Calculated properties

When neutral antisite Sn on the Cd sublattice (site 2 of 2) in Cd3SnS4 (P4/mmm, tetragonal) (32-atom host supercell) is calculated with r²SCAN, the density of states within about 0.4 eV of the Fermi energy is 0.123 states/eV per atom. When the (100) surface plane of CaMgP (I4/mmm, tetragonal) (slab thickness = 10.2 Å) is calculated with HSE (remark: doubtful), the E_vac − E_F is 3.2 eV. When Cs4CuAgNb2S8 (F222, orthorhombic) is calculated with HSE, the mass density is 3.614 g/cc, the nearest-neighbor distance averaged over all atoms is 2.630 Å, the cell length a is 5.807 Å, the b lattice parameter is 14.41 Å, the c-axis length is 25.15 Å and the average nearest-neighbor distance around Ag (CN = 4) is 2.524 Å. We ran GGA-PBEsol on P substituting for Se (site 4 of 4) in a sheet of Zr3TaSe8 (P doping level: 12.5%) and found that its E_vac − E_F is 5.5 eV. We ran PBEsol+DMFT on vanadium substituting for Mn in CrMnAs (P4/nmm, tetragonal) (1-in-8 replacement) and found that its largest long-lived d-shell local moment in the paramagnetic state is 2.460 μ_B and its max. d-shell μ_inst is 2.954 μ_B. In experiments on BN (h-BN, P63/mmc), the band gap is 6.1 eV. We ran HSEsol on w-BN and found that its theoretical widest band gap in the vicinity of the Fermi level is 6.354 eV and its theoretical E_gap (HOMO-LUMO) is 6.354 eV. We ran HSE on the (11-20) surface of Zr3TiAs4 (P3m1) (7.5 Å film) and found that its density of states within about 0.2 eV of the Fermi energy is 0.484 states/eV per atom. We ran r²SCAN on SrPdSi2Ge (C2, monoclinic) and found that its mass density is 5.571 g/cc, its nearest-neighbor distance averaged over all atoms is 2.625 Å, its average nearest-neighbor distance around Si (CN = 4) is 2.551 Å and its average nearest-neighbor distance around Ge (CN = 4) is 2.542 Å. We ran r²SCAN on Fe substituting for Co (site 2 of 2) in RhCo2Ni3Al6 (Amm2, orthorhombic) (1-in-4 replacement) and found that its substitutional energy is 0.5 eV. When neutral antisite Al on the As sublattice in Nb4AlC2As (P-6m2, hexagonal) (32-atom host supercell) is calculated with HSE, the density of states within about 0.4 eV of the Fermi energy is 0.280 states/eV per atom. When Fe8N (I4/mmm) is measured, a = 5.72, c = 6.292 Å (tetragonal, metastable phase, also written Fe16N2) and the density is 7.41 g/cm³ (α''). When Fe8N (I4/mmm) is calculated with GGA-PBEsol, the cell length a is 5.573 Å, the c-axis length is 6.152 Å, the mass density is 8.007 g/cc, the nearest-neighbor distance averaged over all atoms is 2.012 Å and the nearest-neighbor distance averaged over Fe atoms is 2.037 Å. We ran r²SCAN on HfNiGa (P-62m, hexagonal) and found that its density of states within about 0.4 eV of the Fermi energy is 0.356 states/eV per atom.